[PBEsol] Mg₂MnIr₅B₂ [P4/mbm, no. 127], neutral B on the Mn site, 40-atom cell (remark: not the ground state): N(E) within ~0.4 eV of EF = 0.361 states/eV per atom, spin polarization around the Fermi energy = 26.29 %, net spin magnetization integrated over the cell = 8.549 μB, maximum site-projected spin moment = 3.056 μB
[LDA] NbAu₆Ni [P4/mmm, no. 123]: N(E) within ~0.4 eV of EF = 1.205 states/eV per atom, maximum site-projected spin moment = 0.000 μB
[LDA] Ta4GaAlC2 [P-6m2], P substituting for C, 1 in 8: N(E) within ~0.4 eV of EF = 0.385 states/eV per atom
[PBEsol] NaBa₃Ta₂O₉ [P3̄m1, no. 164], neutral Ba monovacancy (site 2 of 2), 45-atom cell: N(E) within ~0.4 eV of EF = 0.748 states/eV per atom
[HSE06] Mg₁₅Si [P6̄m2, no. 187]: N(E) within ~0.4 eV of EF = 0.342 states/eV per atom
[HSEsol] Mg₄Rh₂PtAu [R3̄m, no. 166]: N(E) within ~0.4 eV of EF = 0.177 states/eV per atom
[WC] dimagnesium germanide [P31m, no. 157], neutral H interstitial defect, 27-atom cell: N(E) within ~0.4 eV of EF = 0.205 states/eV per atom
[PBEsol] NiSO [P4/nmm, no. 129]: N(E) within ~0.4 eV of EF = 0.833 states/eV per atom
[OFR2] Pd6Ge2S [P-62m], Mn substituting for Pd (4-fold site), 16.7% Mn: N(E) within ~0.4 eV of EF = 0.360 states/eV per atom, spin polarization around the Fermi energy = -8.74 %, net spin magnetization integrated over the cell = 2.034 μB, maximum site-projected spin moment = 2.396 μB
[r2SCAN] Fe₂Pt₃Al [Cmmm, no. 65], neutral Al on the Fe site (site 1 of 3), 36-atom cell: N(E) within ~0.4 eV of EF = 0.442 states/eV per atom, spin polarization around the Fermi energy = -46.42 %, net spin magnetization integrated over the cell = 37.62 μB, maximum site-projected spin moment = 3.212 μB
[PBEsol] Hf₃Ge₂ [P4/mbm, no. 127], Cd substituting for Hf (4-fold site), 1 in 18: N(E) within ~0.4 eV of EF = 0.546 states/eV per atom
[MS-PBEl] RhAuSn₂ [P3̄m1, no. 164]: N(E) within ~0.4 eV of EF = 0.445 states/eV per atom